Compound & Space group & Theory & Remark & Bulk-to-shear modulus ratio & Longitudinal acoustic velocity [km s⁻¹] & Transverse elastic wave velocity v$_t$ [km s⁻¹] & Mean sound velocity v$_m$ [km s⁻¹] & Debye characteristic temperature [K] & κ$_{ph}$,min [W/(m K)] \\
\hline
B$_4$Cr$_2$MnMo$_3$ & Amm2 & r²SCAN & metallic, and in good metals electrons carry most of the heat & 1.38 & 8.19 & 4.97 & 5.49 & 754 & 2.1 \\